Relaxed structures from a DFT study of Si on Ga's site next to a vacancy of Ga in GaP (F-43m)

They can include metastable forms and reference structures, such as a clean host or a free molecule. Learned potentials proposed many of the starting structures, and made any amorphous part.

A periodic cell (Ga126P128Si, net moment 2 μB), relaxed in HSE06:
255
Lattice="-10.9302 10.9302 10.9302 10.9302 -10.9302 10.9302 10.9302 10.9302 -10.9302" pbc="T T T"
P 6.828 6.828 -6.829
P 9.564 9.564 -6.836
Ga 8.197 8.198 -5.466
Ga 13.65 8.205 -5.489
Ga 8.204 13.651 -5.489
P 6.829 4.098 -4.098
P 4.097 6.83 -4.098
P 9.563 6.834 -4.103
P 15.018 6.835 -4.114
P 6.833 9.564 -4.103
P 6.835 15.019 -4.114
Ga 5.453 2.731 -2.731
Ga 10.927 2.74 -2.739
Ga 2.731 5.453 -2.731
Ga 8.195 5.466 -2.733
Ga 13.66 5.468 -2.739
Ga 5.465 8.196 -2.733
Ga 10.931 8.2 -2.735
Ga 2.739 10.928 -2.739
Ga 8.2 10.931 -2.735
Ga 5.468 13.661 -2.739
P 6.829 1.368 -1.367
P 12.294 1.371 -1.369
P 4.099 4.1 -1.363
P 9.565 4.102 -1.367
P 15.029 4.1 -1.371
P 1.368 6.83 -1.367
P 6.834 6.834 -1.366
P 12.296 6.833 -1.368
P 4.101 9.565 -1.367
P 9.566 9.567 -1.367
P 1.37 12.295 -1.369
P 6.832 12.297 -1.368
P 4.099 15.029 -1.371
P 1.26 1.26 -1.185
Ga 2.698 2.699 -0.05
Ga 5.461 0.001 0.003
Ga 10.926 0.001 -0.002
Ga 8.195 2.734 -0.003
Ga 13.67 2.728 -0.003
Ga 0.001 5.461 0.003
Ga 5.463 5.464 -0.003
Ga 10.933 5.465 0.001
Ga 2.733 8.196 -0.003
Ga 8.199 8.2 0.001
Ga 0 10.927 -0.002
Ga 5.464 10.934 0.001
Ga 2.728 13.671 -0.003
P 6.834 -1.364 1.366
P 12.292 -1.369 1.367
P 1.399 -1.35 1.358
P 15.044 1.349 1.36
P -1.351 1.4 1.358
P 4.108 1.39 1.356
P 9.564 1.369 1.366
P 1.39 4.108 1.356
P 6.836 4.105 1.365
P 12.303 4.096 1.368
P -1.365 6.835 1.366
P 4.104 6.837 1.365
P 9.568 6.834 1.368
P 1.368 9.564 1.366
P 6.833 9.569 1.368
P 4.096 12.303 1.368
P 1.349 15.045 1.36
Ga 2.743 0.031 2.713
Ga 8.198 0.003 2.735
Ga 13.664 -0.003 2.726
Ga 19.178 -0.024 2.675
Ga 0.031 2.744 2.713
Ga 5.469 2.738 2.729
Ga 10.931 2.733 2.733
Ga 16.403 2.729 2.721
Ga 2.737 5.47 2.729
Ga 8.2 5.468 2.732
Ga 13.662 5.469 2.739
Ga 0.002 8.199 2.735
Ga 5.467 8.201 2.732
Ga 10.928 8.2 2.741
Ga 2.733 10.932 2.733
Ga 8.199 10.929 2.741
Ga -0.004 13.665 2.726
Ga 5.468 13.663 2.739
Ga 2.729 16.404 2.721
Ga -0.025 19.178 2.675
P 6.83 -4.099 4.098
P 12.291 -4.109 4.109
P 4.097 -1.361 4.088
P 9.564 -1.367 4.099
P 15.046 -1.372 4.076
P 17.78 1.342 4.055
P 1.375 1.375 4.096
P 6.834 1.374 4.103
P 12.3 1.364 4.095
P -1.361 4.098 4.088
P 4.104 4.105 4.1
P 9.566 4.102 4.102
P 15.035 4.094 4.093
P 1.374 6.835 4.103
P 6.833 6.833 4.099
P 12.297 6.837 4.11
P -1.368 9.565 4.099
P 4.102 9.567 4.102
P 9.565 9.565 4.11
P -4.11 12.292 4.109
P 1.363 12.301 4.095
P 6.836 12.298 4.11
P -1.372 15.046 4.076
P 4.093 15.035 4.093
P 1.341 17.781 4.055
Ga 16.408 -0.005 5.448
Ga -0.006 16.408 5.448
Ga 10.932 -5.486 5.488
Ga 16.388 -5.472 5.47
Ga 8.199 -2.735 5.465
Ga 13.672 -2.738 5.456
Ga 0.008 0.008 5.456
Ga 5.466 0.004 5.461
Ga 10.933 -0.002 5.462
Ga 2.738 2.739 5.464
Ga 8.201 2.74 5.472
Ga 13.666 2.731 5.46
Ga 0.003 5.467 5.461
Ga 5.468 5.469 5.465
Ga 10.93 5.47 5.471
Ga -2.736 8.199 5.465
Ga 2.739 8.201 5.472
Ga 8.195 8.196 5.47
Ga 13.633 8.213 5.506
Ga -5.487 10.933 5.488
Ga -0.003 10.934 5.463
Ga 5.47 10.93 5.471
Ga 10.924 10.924 5.501
Ga 8.212 13.634 5.506
Ga -2.739 13.672 5.456
Ga 2.73 13.667 5.46
P 6.832 -6.832 6.834
P 9.564 -4.099 6.832
P 1.365 -1.365 6.824
P 6.829 -1.367 6.828
P 12.304 -1.368 6.824
P -1.365 1.365 6.824
P 4.1 1.368 6.831
P 9.565 1.364 6.831
P 15.038 1.362 6.818
P 1.368 4.101 6.831
P 6.83 4.11 6.845
P 12.299 4.097 6.829
P -6.833 6.833 6.834
P -1.368 6.83 6.828
P 4.109 6.831 6.845
P 9.567 6.841 6.84
P -4.1 9.565 6.832
P 1.364 9.566 6.831
P 6.84 9.568 6.84
P -1.369 12.305 6.824
P 4.096 12.3 6.829
P 1.362 15.039 6.818
P 12.285 -6.858 6.863
P 12.264 9.567 6.894
P -6.859 12.286 6.863
P 9.567 12.264 6.894
Ga 8.204 -5.469 8.2
Ga 5.459 -2.733 8.191
Ga 10.935 -2.736 8.195
Ga 2.732 0 8.195
Ga 8.197 -0.003 8.196
Ga 0 2.733 8.195
Ga 5.466 2.731 8.2
Ga 10.936 2.727 8.192
Ga -2.734 5.459 8.191
Ga 2.73 5.467 8.2
Ga 8.217 5.472 8.197
Ga 13.661 5.468 8.196
Ga -5.469 8.204 8.2
Ga -0.004 8.198 8.196
Ga 5.471 8.218 8.197
Ga -2.736 10.936 8.195
Ga 2.727 10.937 8.192
Ga 5.468 13.661 8.196
Ga 10.98 -8.275 8.286
Ga 10.851 8.231 8.276
Ga 8.231 10.852 8.276
Ga -8.276 10.981 8.286
P 9.576 -6.832 9.555
P 6.829 -4.098 9.559
P 4.096 -1.367 9.562
P 9.564 -1.368 9.562
P 1.367 1.367 9.563
P 6.829 1.361 9.564
P -1.368 4.096 9.562
P 4.101 4.102 9.565
P 9.562 4.091 9.562
P -4.099 6.83 9.559
P 1.361 6.829 9.565
P 6.849 6.849 9.609
P 12.292 6.841 9.553
P -6.832 9.577 9.555
P -1.369 9.565 9.562
P 4.09 9.563 9.562
P 6.84 12.292 9.553
P 9.577 9.578 9.766
Ga 8.212 -8.197 10.906
Ga 5.466 -5.464 10.927
Ga 2.73 -2.732 10.932
Ga 8.193 -2.732 10.931
Ga 0.001 0.002 10.934
Ga 5.46 -0.003 10.934
Ga -2.733 2.731 10.932
Ga 2.731 2.732 10.936
Ga 8.196 2.724 10.929
Ga -5.464 5.466 10.927
Ga -0.004 5.46 10.934
Ga 10.927 5.477 10.9
Ga -8.198 8.213 10.906
Ga -2.733 8.194 10.931
Ga 2.723 8.197 10.929
Si 8.204 8.205 10.854
Ga 5.477 10.928 10.9
Ga 5.453 5.454 10.954
P 9.495 6.88 12.225
P 6.879 9.495 12.225
P 6.838 -6.835 12.29
P 4.098 -4.099 12.299
P 1.365 -1.366 12.301
P 6.824 -1.368 12.302
P -1.367 1.366 12.301
P 4.092 1.361 12.302
P 9.561 1.362 12.297
P -4.1 4.099 12.299
P 1.36 4.092 12.302
P 6.822 4.083 12.298
P -6.835 6.839 12.29
P -1.369 6.824 12.302
P 4.083 6.823 12.298
Ga 8.17 5.472 13.646
Ga 5.472 8.171 13.646
Ga 8.199 -5.463 13.658
Ga 5.453 -2.73 13.676
Ga 2.723 -0.001 13.678
Ga 8.189 -0.002 13.668
Ga -0.002 2.724 13.678
Ga 5.453 2.722 13.675
Ga -2.73 5.454 13.676
Ga 2.721 5.454 13.675
Ga -5.464 8.2 13.658
Ga -0.002 8.19 13.668
P 6.83 -4.1 15.028
P 1.358 1.359 15.049
P 4.09 4.091 15.038
P 4.082 -1.368 15.05
P -1.369 4.083 15.05
Ga 5.463 -5.464 16.394
Ga 2.725 2.726 16.419
Ga -5.465 5.463 16.394

A periodic cell (Ga126P128Si, charge -1, net moment 1 μB), relaxed in HSE06:
255
Lattice="-10.9302 10.9302 10.9302 10.9302 -10.9302 10.9302 10.9302 10.9302 -10.9302" pbc="T T T"
P 12.141 9.71 -9.654
Ga 11.012 8.25 -8.252
Ga 8.225 10.895 -8.202
P 6.835 6.833 -6.833
P 12.292 6.831 -6.831
P 9.584 9.542 -6.832
P 6.847 12.287 -6.84
Ga 10.935 5.47 -5.471
Ga 8.207 8.201 -5.469
Ga 5.471 10.929 -5.467
P 6.832 4.099 -4.1
P 12.294 4.096 -4.096
P 9.566 6.829 -4.097
P 6.832 9.561 -4.098
P 4.101 12.3 -4.101
Ga 5.456 2.735 -2.735
Ga 10.926 2.731 -2.732
Ga 8.198 5.465 -2.734
Ga 13.675 5.454 -2.735
Ga 5.462 8.193 -2.735
Ga 10.938 8.195 -2.738
Ga 2.732 10.932 -2.733
Ga 8.196 10.933 -2.734
Ga 5.455 13.677 -2.73
P 6.823 1.366 -1.363
P 12.294 1.364 -1.364
P 4.099 4.096 -1.362
P 9.562 4.097 -1.364
P 15.05 4.076 -1.369
P 1.367 6.823 -1.367
P 6.832 6.832 -1.366
P 12.305 6.823 -1.367
P 4.097 9.563 -1.367
P 9.567 9.563 -1.369
P 1.366 12.301 -1.368
P 6.826 12.303 -1.368
P 4.083 15.05 -1.369
P 1.231 1.26 -1.212
Ga 2.688 2.67 -0.077
Ga 5.437 0.003 0.004
Ga 10.924 -0.002 0.002
Ga 8.188 2.732 0.001
Ga 13.667 2.728 -0.001
Ga 0.007 5.451 0.008
Ga 5.462 5.46 -0.006
Ga 10.931 5.462 -0.001
Ga 2.731 8.192 -0.001
Ga 8.2 8.197 -0.004
Ga 0.001 10.933 0.002
Ga 5.461 10.934 -0.003
Ga 2.725 13.678 -0.001
P 15.049 1.362 1.349
P 17.787 4.059 1.337
P 6.822 -1.365 1.366
P 12.295 -1.366 1.367
P -1.359 1.371 1.399
P 4.073 1.363 1.365
P 9.56 1.367 1.368
P 1.391 4.089 1.351
P 6.826 4.101 1.373
P 12.302 4.097 1.366
P -1.364 6.828 1.365
P 4.102 6.832 1.367
P 9.564 6.83 1.366
P 1.368 9.563 1.369
P 6.831 9.565 1.363
P -1.367 12.3 1.366
P 4.094 12.302 1.363
P 1.36 15.046 1.36
Ga 5.449 -2.734 2.732
Ga 10.928 -2.735 2.735
Ga 2.677 -0.072 2.668
Ga 8.188 -0.003 2.731
Ga 13.673 -0.001 2.726
Ga 0.046 2.72 2.726
Ga 5.444 2.716 2.717
Ga 10.929 2.733 2.732
Ga 16.412 2.723 2.727
Ga 2.732 5.457 2.724
Ga 8.195 5.467 2.737
Ga 13.666 5.465 2.737
Ga -0.002 8.196 2.735
Ga 5.466 8.198 2.73
Ga 10.935 8.192 2.732
Ga -2.735 10.935 2.735
Ga 2.733 10.935 2.733
Ga 8.199 10.927 2.728
Ga 0 13.677 2.725
Ga 5.46 13.67 2.727
Ga 2.732 16.413 2.73
P 6.83 -4.099 4.099
P 12.293 -4.102 4.1
P 4.093 -1.361 4.094
P 9.563 -1.365 4.099
P 15.031 -1.368 4.098
P 1.39 1.35 4.097
P 6.826 1.367 4.096
P 12.304 1.369 4.095
P -1.356 4.087 4.09
P 4.1 4.099 4.098
P 9.565 4.102 4.102
P 15.039 4.094 4.093
P 1.37 6.83 4.097
P 6.831 6.845 4.111
P 12.301 6.835 4.105
P -1.371 9.563 4.1
P 4.104 9.565 4.104
P 9.566 9.563 4.095
P -4.103 12.297 4.103
P 1.361 12.3 4.095
P 6.83 12.298 4.09
P -1.369 15.044 4.087
P 4.096 15.032 4.096
Ga 5.464 -5.464 5.462
Ga 10.934 -5.475 5.473
Ga 2.736 -2.735 5.452
Ga 8.197 -2.734 5.466
Ga 13.663 -2.735 5.465
Ga 0.001 0.003 5.453
Ga 5.459 -0.007 5.457
Ga 10.932 0.001 5.462
Ga -2.727 2.73 5.462
Ga 2.733 2.725 5.46
Ga 8.193 2.729 5.46
Ga 13.664 2.74 5.467
Ga -5.471 5.47 5.47
Ga 0.001 5.463 5.463
Ga 5.465 5.461 5.463
Ga 10.927 5.474 5.472
Ga -2.742 8.196 5.466
Ga 2.73 8.198 5.465
Ga 8.221 8.197 5.475
Ga -5.478 10.939 5.48
Ga -0.006 10.934 5.464
Ga 10.924 10.902 5.496
Ga 5.461 10.951 5.458
Ga 8.187 13.636 5.489
Ga -2.732 13.674 5.455
Ga 2.725 13.67 5.458
Ga -5.463 16.396 5.462
P 6.835 -6.829 6.831
P 4.101 -4.1 6.833
P 9.565 -4.099 6.83
P 15.023 -4.105 6.831
P 1.369 -1.368 6.827
P 6.832 -1.365 6.832
P 12.297 -1.366 6.831
P -1.363 1.367 6.832
P 4.102 1.365 6.833
P 9.565 1.368 6.83
P -4.099 4.099 6.828
P 1.373 4.103 6.831
P 6.832 4.097 6.831
P 12.298 4.11 6.836
P -6.837 6.839 6.837
P -1.37 6.829 6.829
P 4.111 6.845 6.83
P 9.572 6.843 6.846
P -4.109 9.561 6.835
P 1.362 9.564 6.831
P -1.372 12.3 6.829
P 4.088 12.296 6.826
P 6.858 9.611 6.855
P 9.517 12.24 6.902
P -6.848 12.289 6.851
Ga 8.211 -5.47 8.203
Ga 13.659 -5.488 8.196
Ga 5.468 -2.735 8.198
Ga 10.934 -2.737 8.201
Ga 2.732 -0.003 8.193
Ga 8.199 0 8.199
Ga 0.001 2.737 8.197
Ga 5.465 2.73 8.198
Ga 10.928 2.741 8.197
Ga -2.742 5.471 8.201
Ga 2.738 5.471 8.199
Ga 8.197 5.469 8.193
Ga 13.63 5.511 8.217
Ga -5.496 8.222 8.22
Ga -0.006 8.197 8.199
Ga 5.478 8.196 8.217
Ga 10.858 8.288 8.24
Ga -2.743 10.934 8.199
Ga 2.727 10.927 8.199
Si 8.225 10.855 8.213
Ga 5.48 13.644 8.174
Ga 11.014 -8.271 8.282
Ga -8.273 11.012 8.288
P 9.588 -6.838 9.543
P 6.888 12.226 9.496
P 6.837 -4.102 9.563
P 4.1 -1.367 9.565
P 9.566 -1.366 9.566
P 1.366 1.366 9.563
P 6.831 1.367 9.568
P -1.37 4.102 9.564
P 4.097 4.097 9.566
P 9.566 4.107 9.564
P -4.111 6.839 9.564
P 1.364 6.831 9.565
P 6.834 6.827 9.568
P 12.265 6.894 9.574
P -6.869 9.578 9.577
P -1.373 9.562 9.566
P 4.096 9.562 9.563
P 9.57 9.749 9.6
Ga 8.229 8.259 10.85
Ga 8.264 -8.24 10.89
Ga 5.481 -5.479 10.927
Ga 2.739 -2.738 10.93
Ga 8.2 -2.734 10.933
Ga 0.001 -0.001 10.929
Ga 5.462 0.001 10.935
Ga -2.738 2.737 10.931
Ga 2.73 2.731 10.933
Ga 8.199 2.74 10.928
Ga -5.487 5.488 10.938
Ga -0.004 5.463 10.935
Ga 5.466 5.464 10.929
Ga 10.923 5.502 10.926
Ga -2.744 8.196 10.938
Ga 2.73 8.193 10.935
Ga 5.487 10.901 10.927
Ga -8.29 8.297 11.005
P 4.108 -4.11 12.295
P 1.369 -1.369 12.297
P 6.83 -1.367 12.299
P -1.367 1.367 12.295
P 4.093 1.367 12.306
P -4.107 4.107 12.293
P 1.362 4.095 12.302
P 6.835 4.105 12.298
P -1.371 6.825 12.304
P 4.098 6.829 12.298
P -6.859 6.858 12.286
P 9.568 6.884 12.275
P 6.843 9.547 12.291
Ga 8.214 5.501 13.634
Ga 8.206 -5.485 13.65
Ga 5.464 -2.734 13.667
Ga 2.724 -0.001 13.679
Ga -0.001 2.725 13.672
Ga 5.468 2.738 13.664
Ga -2.736 5.453 13.677
Ga 2.732 5.463 13.666
Ga 5.471 8.196 13.66
P 6.834 -4.112 15.021
P 4.096 -1.368 15.037
P 4.096 4.096 15.031
P 1.349 1.362 15.053
P -1.371 4.077 15.05
Ga 2.72 -2.716 16.419
Ga 2.736 2.73 16.411
P 1.369 -1.351 17.795
P 1.346 4.077 17.764

A periodic cell (Ga126P128Si, charge -2), relaxed in HSE06:
255
Lattice="-10.9302 10.9302 10.9302 10.9302 -10.9302 10.9302 10.9302 10.9302 -10.9302" pbc="T T T"
P 12.297 6.844 -6.844
P 9.562 9.563 -6.831
Ga 10.934 5.466 -5.469
Ga 8.194 8.193 -5.466
Ga 13.666 8.193 -5.461
Ga 10.929 10.926 -5.463
Ga 8.197 13.655 -5.477
P 6.825 4.096 -4.097
P 4.094 6.826 -4.096
P 9.563 6.83 -4.098
P 15.032 6.824 -4.101
P 6.829 9.564 -4.1
P 9.562 12.294 -4.099
Ga 10.939 2.733 -2.732
Ga 16.46 2.661 -2.661
Ga 8.194 5.462 -2.73
Ga 13.67 5.457 -2.724
Ga 5.461 8.194 -2.733
Ga 10.928 8.197 -2.726
Ga 2.735 10.93 -2.737
Ga 8.195 10.928 -2.729
Ga 5.467 13.661 -2.733
Ga 2.729 16.4 -2.729
P 4.073 4.075 -1.364
P 9.565 4.099 -1.366
P 15.035 4.09 -1.375
P 6.822 6.824 -1.364
P 12.296 6.831 -1.366
P 4.097 9.563 -1.365
P 9.56 9.563 -1.361
P 1.367 12.297 -1.368
P 6.83 12.296 -1.363
P 4.099 15.029 -1.367
Ga 16.45 0.086 -0.077
Ga 19.047 2.649 -0.111
Ga 10.94 0.005 -0.002
Ga 2.7 2.702 0.007
Ga 8.198 2.732 0
Ga 13.672 2.738 0.002
Ga 16.399 5.439 0
Ga 5.448 5.45 0.001
Ga 10.927 5.471 0.007
Ga 2.726 8.191 -0.002
Ga 8.188 8.196 0.01
Ga 13.661 8.196 0.007
Ga 5.465 10.926 0.009
Ga 2.737 13.659 0.006
Ga 0.002 16.403 0.002
Ga 5.461 16.397 0.004
Ga 2.719 19.127 -0.021
P 1.337 -1.318 1.337
P 20.538 1.307 1.289
P 6.834 -1.367 1.367
P 4.104 1.366 1.366
P 9.567 1.37 1.369
P 15.029 1.36 1.36
P 1.36 4.097 1.36
P 6.833 4.098 1.365
P 12.294 4.102 1.369
P 17.786 4.07 1.353
P 4.096 6.83 1.365
P 9.563 6.836 1.372
P 15.034 6.824 1.366
P 1.365 9.564 1.366
P 6.83 9.565 1.375
P 12.294 9.562 1.371
P -1.368 12.297 1.367
P 4.101 12.296 1.373
P 9.561 12.298 1.374
P 1.367 15.028 1.367
P 6.825 15.03 1.373
Ga 5.469 -2.738 2.735
Ga 2.734 0.017 2.735
Ga 8.202 0.002 2.735
Ga 13.666 0.01 2.725
Ga 19.132 -0.029 2.695
Ga 0.007 2.702 2.7
Ga 5.467 2.738 2.735
Ga 10.927 2.747 2.743
Ga 16.392 2.732 2.712
Ga 2.729 5.462 2.729
Ga 8.189 5.476 2.742
Ga 13.656 5.472 2.739
Ga -0.002 8.191 2.726
Ga 5.462 8.196 2.748
Ga -2.737 10.93 2.735
Ga 2.743 10.919 2.743
Ga 0.006 13.659 2.737
Ga -2.729 16.4 2.729
Ga 2.738 16.387 2.738
Ga -0.021 19.127 2.719
Ga 10.908 8.221 2.757
Ga 8.195 10.932 2.764
Ga 5.483 13.643 2.758
P 17.758 -4.096 4.094
P 4.093 -1.367 4.093
P 9.565 -1.369 4.1
P 15.03 -1.366 4.093
P 1.366 1.366 4.104
P 6.834 1.37 4.102
P 12.293 1.368 4.101
P 17.778 1.363 4.072
P -1.364 4.075 4.073
P 4.099 4.1 4.099
P 9.564 4.117 4.112
P 15.03 4.098 4.096
P -4.096 6.826 4.095
P 1.365 6.83 4.096
P 6.839 6.839 4.105
P 12.29 6.839 4.103
P -1.365 9.563 4.097
P 4.109 9.572 4.11
P 9.556 9.571 4.126
P 1.373 12.296 4.102
P 6.835 12.291 4.127
P -1.367 15.029 4.099
P 4.103 15.025 4.103
Ga 16.404 0.001 5.447
Ga 0 5.45 5.448
Ga 8.2 -2.742 5.465
Ga 13.665 -2.734 5.46
Ga 5.464 0.002 5.464
Ga 10.929 0.003 5.467
Ga 2.735 2.738 5.467
Ga 8.196 2.749 5.472
Ga 13.658 2.74 5.465
Ga 5.464 5.485 5.464
Ga 10.911 5.508 5.497
Ga 16.391 5.467 5.463
Ga -2.733 8.195 5.461
Ga 2.748 8.196 5.462
Ga 13.641 8.214 5.477
Ga 8.115 8.276 5.531
Ga 0.009 10.926 5.465
Ga 5.54 10.857 5.541
Ga 2.758 13.643 5.483
Ga -2.733 13.661 5.467
Ga 5.484 16.367 5.484
P 9.562 -4.11 6.831
P 1.367 -1.367 6.834
P 6.829 -1.37 6.829
P 12.296 -1.368 6.831
P 4.102 1.37 6.834
P 9.563 1.371 6.833
P 15.034 1.367 6.823
P -4.097 4.096 6.825
P 1.365 4.098 6.833
P 6.836 4.118 6.836
P 12.291 4.108 6.831
P -1.364 6.824 6.822
P 4.105 6.839 6.839
P -4.1 9.564 6.829
P 1.375 9.565 6.83
P 12.266 9.576 6.821
P -1.363 12.296 6.83
P 4.127 12.291 6.835
P 1.373 15.03 6.825
P 6.834 14.995 6.834
P 9.557 6.89 6.855
P 9.424 12.157 6.946
P 6.96 9.688 6.961
Ga 5.531 8.276 8.115
Ga 8.19 -5.497 8.19
Ga 13.647 -5.479 8.19
Ga 5.465 -2.742 8.2
Ga 10.925 -2.742 8.192
Ga 2.735 0.002 8.202
Ga 8.195 0.001 8.196
Ga 0 2.732 8.199
Ga 5.472 2.749 8.196
Ga 10.929 2.742 8.201
Ga -2.731 5.462 8.194
Ga 2.742 5.476 8.189
Ga 8.203 5.508 8.203
Ga -5.466 8.193 8.194
Ga 0.01 8.196 8.188
Ga -2.729 10.928 8.195
Ga 2.764 10.932 8.195
Ga -5.477 13.655 8.197
Ga 10.895 8.283 8.269
P 6.947 12.157 9.424
P 9.538 9.74 9.538
P 9.555 -6.86 9.555
P 6.831 -4.11 9.562
P 12.29 -4.107 9.563
P 4.1 -1.369 9.565
P 9.561 -1.369 9.561
P 1.369 1.37 9.567
P 6.833 1.371 9.563
P -1.366 4.099 9.566
P 4.112 4.117 9.564
P 9.563 4.109 9.563
P -4.098 6.83 9.563
P 1.373 6.836 9.563
P 12.288 6.836 9.554
P 6.855 6.89 9.557
P -6.831 9.563 9.562
P -1.361 9.563 9.56
P 4.126 9.571 9.556
P -4.099 12.294 9.562
P 1.374 12.297 9.561
Ga 10.906 -5.488 10.906
Ga 8.192 -2.742 10.925
Ga -0.002 0.005 10.94
Ga 5.467 0.003 10.929
Ga 10.929 -0.003 10.929
Ga -2.733 2.733 10.939
Ga 2.743 2.747 10.927
Ga 8.201 2.742 10.929
Ga 0.007 5.471 10.927
Ga 5.497 5.509 10.911
Ga -2.726 8.197 10.928
Ga 2.757 8.221 10.908
Ga 8.269 8.283 10.895
Ga -5.463 10.925 10.929
Si 10.899 10.857 10.899
P 9.563 -4.107 12.29
P 6.83 -1.368 12.296
P 4.101 1.368 12.293
P 1.369 4.102 12.294
P 6.831 4.108 12.292
P -6.844 6.844 12.298
P -1.366 6.831 12.296
P 4.103 6.839 12.29
P 9.555 6.836 12.288
P 1.371 9.562 12.294
P 6.821 9.576 12.266
Ga 8.19 -5.479 13.647
Ga 5.477 8.214 13.641
Ga 5.46 -2.734 13.665
Ga 2.725 0.009 13.666
Ga 0.002 2.738 13.672
Ga 5.465 2.74 13.659
Ga -2.724 5.457 13.67
Ga 2.739 5.472 13.656
Ga 0.007 8.195 13.662
P 4.093 -1.366 15.03
P 1.36 1.36 15.029
P 6.823 1.367 15.034
P -1.375 4.09 15.034
P 4.096 4.098 15.03
P -4.101 6.825 15.032
P 1.366 6.824 15.034
Ga 5.447 0.001 16.404
Ga -0.077 0.086 16.45
Ga 2.712 2.732 16.392
Ga -0.001 5.439 16.399
Ga 5.463 5.467 16.391
Ga -2.661 2.662 16.459
P 4.094 -4.096 17.758
P 4.072 1.363 17.778
P 1.353 4.07 17.786
Ga -0.111 2.649 19.047
Ga 2.695 -0.029 19.132
P 1.289 1.306 20.539
